vdW-DF3-opt1 run on titanium triselenide (TiSe3) in Cmcm, #63 finished: average volume per atom = 21 Å^3/atom